DFT results

6-cation-layer unsupported (101) slab of polar Pmn2_1 HfO₂, indexed with a = 3.4 Å, b = 5.1 Å, c = 3.8 Å, 1 × (adsorbed F⁻ on the P+ face, F_O on the P− face) per 26 Å² cell / LDA on r2SCAN+rVV10 geometries (remark: not checked against measurements; includes the effect of the field from its faces' net charge; it may have no barrier to the lower form; only metastable) / excess energy per surface area (mean of both faces, relative to the crystal and free HF and H2O at 0 K): 1.319 J/m² / energy relative to the bulk monoclinic (P21/c) phase and free HF and H2O at 0 K: 459.6 meV per cation
free-standing (111) slab of polar orthorhombic (Pca21) ZrO₂ with 2 cation layers, uncapped clean surfaces, c-axis polar / r2SCAN on r2SCAN+rVV10 geometries (remark: not checked against measurements; includes the effect of the field from its faces' net charge) / excess energy per surface area (mean of both faces, relative to the crystal): 1.230 J/m² / energy relative to the bulk monoclinic (P21/c) phase: 928.3 meV per cation
a free-standing (011) film of 6 cation layers cut from polar orthorhombic (Pca21) Hf0.5Zr0.5O2, polar axis c, Hf and Zr in alternate planes, bare / one-shot HSE06 on r2SCAN+rVV10 orbitals and geometries (remark: not checked against measurements; includes the effect of the field from its faces' net charge; it may have no barrier to the lower form; only metastable) / excess energy per surface area (mean of both faces, relative to the crystal): 1.730 J/m² / energy relative to the bulk monoclinic (P21/c) phase: 740.5 meV per cation
free-standing (-201) nanosheet of β-Ga₂O₃ (C2/m) containing 4 layers of cations, indices based on a 12.2 × 3.0 × 5.8 Å unit cell, bare surfaces / PBEsol on r2SCAN+rVV10 geometries (remark: not checked against measurements; the film left that phase as it relaxed, and what it became depends on the search) / excess energy per surface area (mean of both faces, relative to the crystal): 0.929 J/m² / energy relative to the bulk β (C2/m) phase: 325.0 meV per cation / magnitude of the difference between its faces' vacuum levels: 0.00 eV